Calculated properties

r2SCAN ΔSCF on r2SCAN+rVV10 geometries predicts that an N atom (in C6H20AlN3; bonded to 2 C and Al) of reacted Al(NMe2)3 (turned into C6H20AlN3 (with H2 from the slab, on O)) on α-quartz SiO2(0001) with a geminal silanol density of 9.7 nm⁻² (coverage 0.70 × 10¹⁴ cm⁻²) (remark: not checked against measurements; other products may be lower) has a N 1s BE shift referenced to N with 2 C and one Al as bonded neighbours in Al(NMe2)3 vapour of 0.42 eV, an initial-state part of the N 1s shift (relative to N bonded to 2 C and Al in gaseous Al(NMe2)3) of 0.90 eV and a final-state (screening) part of the N 1s shift (relative to N bonded to 2 C and Al in gaseous Al(NMe2)3) of -0.48 eV.